First-principles data

## LuRh0.25V0.75O3 [No. 62], random solid solution
r²SCAN+U results
volume per atom: 11.0 Å³ per atom

## orthorhombic Ba3Sb4 [No. 43], (101) face, outermost layer Sb, subsurface Sb and Ba, from the bulk band edges
r²SCAN+rVV10 results
ionization potential (IP): 3.77 eV

## rhombohedral MgAl2TiO6 [No. 146], v_O defect, Wyckoff 9b, (x, y, z) = (0.06, 0.7, 0.28)
r²SCAN with HSE06 band edges results
remark: further charges may be stable
zero-phonon line for hole capture in charge state +1: 3.43 eV
structural relaxation energy after a defect of charge +1 captures a hole: 1.14 eV
⟨ħω⟩ (h⁺ capture, initial q = +1): 68 meV
Huang–Rhys factor (lower bound) for hole capture in the +1 charge state: 16.8
classical barrier height Eb for nonradiative h⁺ capture at q = +1: 1.15 eV
luminescence band maximum for radiative capture of a hole by the defect with charge +1: 2.29 eV

## monoclinic RbTi2Br9 [No. 13], v_Rb defect
r²SCAN+rVV10 with HSE06 band edges results
remark: further charges may be stable
zero-phonon line for electron capture in charge state 0: 1.93 eV
E_rel (e⁻ capture at q = 0): 0.86 eV
average vibrational quantum for electron capture by a centre of charge 0: 22 meV
lower bound on the Huang–Rhys factor S for electron capture in charge state 0: 39.7
classical electron capture barrier ΔEb (initial charge 0): 0.33 eV
emission peak energy for radiative electron capture in charge state 0: 1.07 eV

## Pb5ZrTi4O15 [Cmm2], (130) surface, ending in O over TiO, from the bulk band edges
HSE06 results
ionization potential (IP): 5.91 eV

## hexagonal NbAu2 [No. 191], (0001) face, outermost layer half a plane of Nb, subsurface 2 Au
r²SCAN results
perpendicular relaxation of the outermost niobium atoms away from the slab's central plane: -0.35 angstrom

## Ti3W(PO4)6 [R3], Cl on O's site, site 9b at 0.18 0.72 0.83, in the growth that favours it most
r²SCAN with HSE06 band edges results
remark: further charges may be stable
defect formation energy at the valence band maximum (q = +1): -1.09 eV
defect formation energy at the valence band maximum (q = 0): 1.80 eV

## rhombohedral Li8PbO6 [No. 148], Cr_Li defect, Wyckoff site 18f, x = 0.02, y = 0.37, z = 0.88, optimal growth conditions for forming this defect
r²SCAN with HSE06 band edges results
remark: further charges may be stable
defect formation energy at the valence band maximum (q = +5): -3.63 eV
defect formation energy at the valence band maximum (q = +4): -3.74 eV
defect formation energy at the valence band maximum (q = +3): -3.23 eV
defect formation energy at the valence band maximum (q = +2): -0.78 eV
defect formation energy at the valence band maximum (q = +1): 1.90 eV
defect formation energy at the valence band maximum (q = 0): 4.94 eV

## trigonal Sr5Nb4O15 [No. 165], (01-11) face, outermost layer SrO2 (out of SrO3), subsurface SrO, O (out of SrO3) and O, from the bulk band edges
HSE06 results
ionization potential (IP): 6.06 eV

## orthorhombic RuSbAs [No. 31], (100) face, outermost layer half a plane of RuSbAs, subsurface RuSbAs, from the bulk band edges
HSE06 results
ionization potential (IP): 4.64 eV

## tetragonal Cu4TiS4 [No. 121], interchange of one Cu atom and one Ti atom, charge: 0
r²SCAN results
E_f (close antisite pair): 2.06 eV

## orthorhombic ordered Sr0.25Ca0.75Te [No. 65], (010) face, outermost layer Ca2Te2, subsurface SrCaTe2, from the bulk band edges
HSE06 results
conduction band minimum below the vacuum level: 2.74 eV